Calculated properties

CaB4O7 (Pmn21), Ca vacancy; r²SCAN with HSE06 band edges; full width at half maximum of the emission band at 300 K for electron capture at charge -1: 1.01 eV
AlK3As2 (P-1, no. 2), Ba-for-K substitution, 2i, frac. coords. 0.46 0.42 0.31, growth conditions minimizing the defect's E_form; r²SCAN+rVV10 with HSE06 band edges; defect formation energy with E_F halfway between the VBM and CBM: 0.04 eV